Computed values

Within TASK, a Ga vacancy near the interface of SiO2 on GaN(1-100) (3.4 Å into the GaN from interface 2, at a site bonded to 4 N) (remark: one site in one model; one charge is only metastable; the defect moves or rebonds away from this site; a broken-symmetry spin state; the same calculation in HSE06 missed its lab check) is found to have a transition level above valence band of GaN (+2/+1) of -0.26 eV.
Within TASK, Fe on Ga's site with added H near the interface of Si3N4 on the polar faces of GaN (Ga-face GaN(0001)/Si3N4, interface no. 1, 3.2 Å on the GaN side) (remark: one site in one model; one charge is only metastable; its depth differs with its charge; not checked against measurements) is found to have a transition level above valence band of GaN (0/-1) of 3.53 eV.